Calculated properties

Task: estimate the DFT (r2SCAN) result for Si on N's site in β-Si3N4 in P63/m (on the N site with 3 Si neighbours at a mean 1.73 Å, net spin 0 μB at charge +1 and 1 μB at charge 0) (remark: one charge is never the lowest (negative U); such barriers missed their lab check, and real ones can be far lower).
Answer: classical capture barrier from the configuration-coordinate curves (electron capture at charge +1) 0.30 eV and Marcus capture barrier (electron capture at charge +1) 0.10 eV

Q: What does rev-vdW-DF2 give for Mo atom adsorbed on the Si-terminated Mo3Si(110) surface?
A: The net Bader charge on the adsorbate is 0.18 e, the work function change on adsorption (one adsorbate per 1.35 nm²) is -0.20 eV and the highest harmonic wavenumber of the adsorbate is 201 cm-1.

Task: estimate the optB88-vdW//rev-vdW-DF2 result for HF* decomposition to F* and H* over the silicon-terminated (021) facet of C49 TiSi2 (indexed with a < c < b) (remark: not checked against measurements).
Answer: reaction energy (each species adsorbed separately) -1.52 eV

Task: estimate the ωB97M-V/SMD//B3LYP-D4 result for the first transition state in the aqueous cleavage of the Si-C bond of Si(OH)3-CH2SiH3 (a cluster model of SiC or SiCO) by HF2⁻ (1 further explicit water, etchant at 1 mol/L, associative path; at this point: Si-F forms).
Answer: Si-C Wiberg bond order (bond to the leaving group) 0.74, intrinsic atomic orbital charge on the central Si 1.82 e, intrinsic atomic orbital charge on the leaving C -1.12 e and Si-F Wiberg bond order (forming bond) 0.23